Computed values

Task: estimate the rev-vdW-DF2 result for SiFI₂ on (010)-oriented NiSi with a mixed Ni/Si terminating layer (crystal axes chosen so that b < a < c).
Answer: shortest Si-Ni distance (adsorbate Si, surface Ni) 2.17 Å, shortest I-Si distance (adsorbate I, surface Si) 2.71 Å, d_F–Si of the adsorbed species 1.61 Å and maximum Si-I bond length within the adsorbate 2.80 Å